Computed values

C2H5 on the bare copper (111) surface, 1.14 intact molecules per nm² / vdW-DF2 / shortest bond length between an C atom of the adsorbate and an Cu atom of the surface: 2.06 angstrom